DFT results

When the isolated neutral Mo–Au diatomic system (lowest electronic state found, relative to the separate atoms) is calculated with scalar-relativistic Hartree-Fock (remark: not checked against measurements), the pair interaction energy at an interatomic distance of 2.4 Å is 0.073 eV.

When pseudomorphic Os on monolayer h-BN is calculated with DFT-PBEsol (remark: the same calculation in r2SCAN+rVV10 missed its lab check on wetting), the ΔE per atom for adding monolayer 1 from unstrained bulk metal (< 0 for wetting) is 2.64 eV, the film growth energy per atom for monolayer 2, referenced to the relaxed bulk metal is 0.41 eV, the film growth energy per atom for monolayer 3, referenced to the relaxed bulk metal is 0.87 eV, the excess surface energy of the monolayer-covered substrate over the bare substrate, bulk-metal reference is 7.80 J/m^2 and the −E_ads per atom for the first monolayer, relative to free atoms (positive = bound) is 6.82 eV.

We ran scalar-relativistic r²SCAN on an isolated pair of neutral V and Ta atoms (lowest electronic state found, spin-unrestricted) and found that its number of spin-up minus spin-down electrons with the atoms 1.3 Å apart is 0.00, its number of spin-up minus spin-down electrons with the atoms 1.4 Å apart is 0.00, its number of spin-up minus spin-down electrons with the atoms 1.5 Å apart is 2 and its number of spin-up minus spin-down electrons with the atoms 1.6 Å apart is 2.

We ran r²SCAN+rVV10 on one Cu atom on a perfect, vacancy-free 1T-ZrS2 ML sheet (freestanding) (where it lands) (remark: the spin state depends on the k-mesh) and found that its Cu magnetic moment (Hirshfeld) is 0.01 μB and its total magnetization is 1 μB.

We ran r²SCAN on r²SCAN+rVV10 geometries on a C atom (in C2H5S; bonded to 3 H and C) of reacted EtSH (split into C2H5S (on N and Si) and H (on Si)) on bare (0001) face of beta-Si3N4 (coverage 0.67 per nm²) (remark: the surface is metastable, as it has a lower form; other products may be lower) and found that its C Bader charge (ground state) is -0.03 e, its C Bader charge (core-hole state, incl. hole charge) is -1.10 e and its Bader electrons gained by the adsorbate upon core-hole creation (overestimates the charge transfer) is 0.20.

We ran HISS + transition-state theory with r²SCAN prefactors on oxygen vacancy in amorphous InGaZnO4 (cooling rate 270 K/ps) (168-atom sample no. 4) (remark: a learned potential made the glass; not checked against measurements; corrected for the glass's own relaxation) and found that its lg(D / cm² s⁻¹) at 100 °C for q = +2 is -26.3, its lg(D / cm² s⁻¹) at 200 °C for q = +2 is -20.9, its lg(D / cm² s⁻¹) at 300 °C for q = +2 is -17.4 and its lg(D / cm² s⁻¹) at 400 °C for q = +2 is -15.0.

When a shorted capacitor of wurtzite Al0.67Sc0.33N (0001) on Ti-ended TiN(111) and under Ru(0001) (8 cation planes thick, ordered alloy with zigzag chains of the rarer cation, rock-salt TiN and hcp Ru strained to fit the film, abrupt single-domain model, polarized toward the top interface, planes counted from the interface that the polarization points away from) is calculated with r²SCAN+rVV10 (remark: not checked against measurements; the bottom electrode is strained by up to 5.6%), the DOS at the Fermi level in cation layer 7 is 0.013 per eV per cation and the DOS at the Fermi level in cation layer 8 is 0.050 per eV per cation.

We ran DFT-r2SCAN on an O atom (bonded to 1 In, 1 Ga and 1 Zn; to 1 In, 2 Ga and 1 Zn without the defect; 2.74 Å from the defect) at an O vacancy (charge +2; the missing O was bonded to 2 In and 1 Zn; nearest metals Zn at 2.0 Å, In at 2.3 Å, In at 2.6 Å, Ga at 3.2 Å and Zn at 3.3 Å) in a-InGaZnO (In:Ga:Zn = 3:1:2) (remark: such values missed their lab check; a learned potential made the glass) and found that its C_Q(¹⁷O) is 4.16 MHz and its EFG tensor asymmetry is 0.52.

We ran harmonic transition-state theory on optB88-vdW//rev-vdW-DF2 on the CH(a) → C(a) + H(a) step on a Mo5Si3(110) slab with Si termination (remark: the same calculation in rev-vdW-DF2 missed its lab check on barriers) and found that its log10 of the forward rate constant in s⁻¹ at 200 °C is -2.7, its log10 of the forward rate constant in s⁻¹ at 300 °C is 0.1, its log10 of the forward rate constant in s⁻¹ at 400 °C is 2.0 and its log₁₀(k_−1/s⁻¹), reverse step, per site with θ = 1 for each reacting adsorbate, T = 300 °C is 5.1.

When an In atom (bonded to 5 O; 3.87 Å from the defect) at an O vacancy (charge +2; the missing O was bonded to 3 In; nearest metals In at 2.6 Å, In at 2.6 Å, In at 2.7 Å, In at 3.1 Å and In at 3.5 Å) in a-InGaZnO (In:Ga:Zn = 3:1:1) is calculated with HSE06 on r²SCAN geometries (remark: such values missed their lab check, which had only other elements; a learned potential made the glass), the ¹¹⁵In quadrupolar coupling constant C_Q is -151 MHz.

We ran ωB97M-V//r²SCAN+rVV10 on tricarbonyl(trimethylenemethane)ruthenium adsorbed on a full inhibitor layer of acetic acid (bound by AcOH + OH* → C2H3O2* + H2O; 5.4 per nm²) on a-Al2O3 slab with 7.2 surface OH per nm² (1.11 nm² cell) (remark: not checked against measurements; one patch of a glass that a learned potential made; the reference layer relaxed to a lower form; the slab has a lower form) and found that its molecular ΔE_ads (negative for binding) is -0.60 eV.

We ran r²SCAN ΔSCF on r²SCAN+rVV10 geometries on a C atom (in C9H16HfN2; bonded to 2 H and N) of the adsorbed product of the step O-Hf(C5H5)(NMe2)2* + H → O-Hf(C5H5)(NMe2)(NMeCH2)* + H2 (earlier: HfCp(NMe2)3 binds at O-H and loses NMe2 as HNMe2) on (101) surface of α-cristobalite SiO2 with a single-silanol density of 4.9 nm⁻² (coverage 0.61 per nm²) (remark: not checked against measurements; the product may have lower forms; about the mean of a spin-split line) and found that its ΔE_B(C 1s) relative to C bound to one N and 3 H in gaseous (C5H5)Hf[N(CH3)2]3 is -0.71 eV, its initial-state C 1s CLS (ref.: C bonded to 3 H and N in gas-phase HfCp(NMe2)3) is 0.50 eV and its ΔBE_final(C 1s) (screening term, vs C bonded to 3 H and N in gas-phase HfCp(NMe2)3) is -1.21 eV.

We ran optB88-vdW//r²SCAN+rVV10 on the reaction Hf(NMe2)4 → Hf(NMe2)3* + NMe2* (Hf(NMe2)4 = tetrakis(dimethylamido)hafnium) at a full inhibitor layer of iodoethane (bound by EtI → C2H4* + I* + ½ H2; 2.5 per nm²) on clean Ru(0001) (1.57 nm² cell) (remark: not checked against measurements; the inhibitors move aside, over an unknown barrier) and found that its E(adsorbed products) − E(separated reactants) is 0.03 eV.

When the aqueous cleavage of the Hf-O bond of Hf(OH)3-OAl(OH)2(H2O) (a cluster model of doped or mixed HfO2) by HF (3 further explicit waters, etchant at 1 mol/L, a path on which the metal first binds the new group) is calculated with ωB97M-V/SMD//B3LYP-D4 (remark: this method missed its lab check; the metal has fewer neighbors than in many solids, so may react far more easily than its film; the metal may hold too few waters; ωB97M-V's barriers on metals are below measured ones; forms with a further bridge, which can be much lower, were left out), the contribution of the gas-phase electronic energy to Δ‡G at T = 25 °C is 63.6 kJ mol⁻¹, the continuum solvation contribution to the Gibbs energy of activation at 25 °C is -23.3 kJ mol⁻¹, the ZPE part of the Gibbs barrier (25 °C) is 5.7 kJ mol⁻¹, the thermal contribution to the activation enthalpy (excluding zero-point energy) at 25 °C is -4.7 kJ mol⁻¹ and the entropic contribution (−TΔS‡) to the Gibbs free energy of activation at 25 °C is 10.4 kJ mol⁻¹.

When the gas-phase ion-pair formation e⁻ + ZrEtCl3 → ZrEtCl2⁺ + Cl⁻ + e⁻ is calculated with B2GP-PLYP-D3(BJ)//ωB97X-D3(BJ) (remark: not checked against measurements), the 0 K thermochemical limit for the reaction is 8.38 eV.

When gaseous As(SH)2 (name: bis(sulfanyl)arsenic) is calculated with B2GP-PLYP-D3(BJ)//ωB97X-D3(BJ) (remark: not checked against measurements), the ionization energy without geometry relaxation is 7.47 eV, the first adiabatic ionization energy is 7.37 eV, the EA_vert is 0.94 eV, the adiabatic electron affinity E_ea is 1.70 eV and the negative-ion vertical detachment energy is 1.98 eV.